Q: What does PBEsol give for BaCoSn$_3$ [I4mm] (+1.2% [110]/[001] shear strain)?
A: The DOS within ~0.2 eV of E$_F$ is 0.489 states/eV per atom, the E(ε) − E(0) is 0.355 meV/atom and the shear stress τ is 0.387 GPa.

Q: What does LDA give for CrB-type scandium monosilicide (at 4 GPa)?
A: The DOS within ~0.2 eV of E$_F$ is 0.534 states/eV per atom and the Fermi velocity averaged over the Fermi surface is 4.163 10⁵ m/s.

Task: estimate the WC result for Ba$_2$Cu$_6$In [P$\bar{3}$m1].
Answer: DOS within ~0.2 eV of E$_F$ 0.505 states/eV per atom

Q: What does PBEsol give for GeBi$_2$Se$_2$Te$_2$ [R$\bar{3}$m] (at 2 GPa)?
A: The DOS within ~0.2 eV of E$_F$ is 0.425 states/eV per atom.

Task: estimate the PBEsol result for Mg2RhAl3 [R-3m] (at 5 GPa).
Answer: DOS within ~0.2 eV of E$_F$ 0.319 states/eV per atom

Task: estimate the LDA result for Pt2CoNiGe2 [P-4m2].
Answer: DOS within ~0.2 eV of E$_F$ 0.450 states/eV per atom

Task: estimate the PBEsol result for BaMgCu$_2$P$_2$ [P$\bar{3}$m1] ((10$\bar{1}$0)-plane biaxial strain: -3%).
Answer: DOS within ~0.2 eV of E$_F$ 0.102 states/eV per atom, E(ε) − E(0) 15.06 meV/atom and average in-plane stress (tensile positive) -4.441 GPa

Task: estimate the HISS result for V8CrMo [C2/m].
Answer: DOS within ~0.2 eV of E$_F$ 1.011 states/eV per atom

Task: estimate the HSE06 result for Fe$_3$GaN [Cmcm] ((001)-plane biaxial strain: +1%).
Answer: DOS within ~0.2 eV of E$_F$ 0.222 states/eV per atom, spin polarisation in the vicinity of the Fermi level -14.68 % and maximum local spin moment 3.254 μ_B

Task: estimate the MS-PBEl result for InSn [P$\bar{6}$m2].
Answer: DOS within ~0.2 eV of E$_F$ 0.523 states/eV per atom

Task: estimate the r²SCAN+SOC result for Ta$_5$C$_3$P$_2$ [R$\bar{3}$m] (uniaxial strain ∥ [0001]: +3%).
Answer: DOS within ~0.2 eV of E$_F$ 0.257 states/eV per atom

Q: What does SCAN give for VWGe4 [C2/m] (-1.6% biaxial strain in the (100) plane)?
A: The DOS within ~0.2 eV of E$_F$ is 0.357 states/eV per atom.

Task: estimate the vdW-DF3-opt2 result for ZrFeGa [P$\bar{6}$2m].
Answer: DOS within ~0.2 eV of E$_F$ 0.928 states/eV per atom

Q: What does HSE06 give for Nb4CrFeB4 [P4/m]?
A: The DOS within ~0.2 eV of E$_F$ is 0.221 states/eV per atom, the spin polarisation in the vicinity of the Fermi level is -5.32 % and the maximum local spin moment is 2.803 μ_B.

Q: What does rSCAN give for BiP (bismuth monophosphide) [C2/m] (at 0.5 GPa)?
A: The DOS within ~0.2 eV of E$_F$ is 0.231 states/eV per atom.

Q: What does rVV10 give for Y$_3$CoAl$_3$Si$_2$ [P$\bar{6}$2m]?
A: The DOS within ~0.2 eV of E$_F$ is 0.294 states/eV per atom, the Hill shear modulus is 70.62 GPa, the VRH Young's modulus is 169.7 GPa, the C11 is 164.7 GPa, the C12 is 46.36 GPa and the C13 is 63.53 GPa.